We ran r2SCAN+rVV10 on methoxo(methyl)bis(methylcyclopentadienyl)hafnium adsorbed on a full inhibitor layer of butanal (bound by butanal → C4H7O* + ½ H2; 3.8 per nm²) on bare Ru(0001) (1.57 nm² cell) and found that its smallest separation between an H atom of the molecule and an O atom of an inhibitor is 2.27 Å, its precursor Hf height relative to the top of the undisturbed layer (highest heavy atom) is 2.3 Å and its net molecular charge in the adsorbed state (Bader partitioning) is 0.00 e.
When Mo(C6H6)2 adsorbed on a full inhibitor layer of acetic acid (bound by AcOH + OH* → C2H3O2* + H2O; 3.4 per nm²), less one molecule per cell, on amorphous SiO2 with 4.1 OH per nm² (1.45 nm² cell) is calculated with r2SCAN+rVV10 (remark: one patch of a glass that a learned potential made; the slab has a lower form), the smallest separation between an H atom of the molecule and an O atom of an inhibitor is 2.40 Å, the precursor Mo height relative to the top of the undisturbed layer (highest heavy atom) is 0.7 Å and the net molecular charge in the adsorbed state (Bader partitioning) is 0.04 e.
We ran r2SCAN+rVV10 on bis(ethylcyclopentadienyl)ruthenium adsorbed on a full inhibitor layer of acetic acid (bound by AcOH + OH* → C2H3O2* + H2O; 4.5 per nm²) on hydroxylated m-ZrO2(-111) surface (4.5 bridging OH/nm²) (1.33 nm² surface unit cell) and found that its smallest separation between an H atom of the molecule and an O atom of an inhibitor is 2.42 Å, its precursor Ru height relative to the top of the undisturbed layer (highest heavy atom) is 2.3 Å and its net molecular charge in the adsorbed state (Bader partitioning) is 0.02 e.
When tricarbonyl(trimethylenemethane)ruthenium adsorbed on a full inhibitor layer of acetylacetone (enol) (bound by Hacac → C5H7O2* + ½ H2; 2.7 per nm²) on bare Co(0001) (1.47 nm² cell) is calculated with r2SCAN+rVV10, the smallest separation between an H atom of the molecule and an O atom of an inhibitor is 2.49 Å, the precursor Ru height relative to the top of the undisturbed layer (highest heavy atom) is 3.4 Å and the net molecular charge in the adsorbed state (Bader partitioning) is -0.01 e.